Calculated properties

[rev-vdW-DF2] α-cristobalite SiO2(101) with a single-silanol density of 4.9 nm⁻², band of the Si-O stretch of OH bonded to Si (mixed with the motion of the slab's own bonds; the higher in wavenumber of 2 such; one mode per cell) at the reacting site before the step O-MoCl4* + H2O → O-MoCl3(OH)* + HCl (earlier: MoCl5 binds at O-H and loses Cl as HCl), lateral cell size 1.6 nm² (remark: such values missed their lab check in r2SCAN+rVV10): ω_harm = 941 1/cm